Computed values

| Formula | System | Method | Remark | Segregation energy from a substitutional site in bulk WSi2 (negative if bound) (most stable site) [eV] |
|---|---|---|---|---|
| Si substituting for W at the (211) twin boundary in C11b WSi2 | one antisite atom per 0.85 nm² | PBEsol | not checked against measurements | -2.27 |